chromium oxide bromide, 2D form by HSE06 hybrid DFT → largest spin moment on one atom 2.918 μB
rhombohedral ZnMg4O5 in R-3m, no. 166, neutral vacancy on the Zn sublattice (VZn), supercell size: 40 atoms by DFT (PBEsol) → largest spin moment on one atom 0.202 μB
chromium phosphorus tetrasulfide, 2D form by LAK → largest spin moment on one atom 2.996 μB
cubic AlV3 in Pm-3n, no. 223 by r2SCAN meta-GGA → largest spin moment on one atom 0.501 μB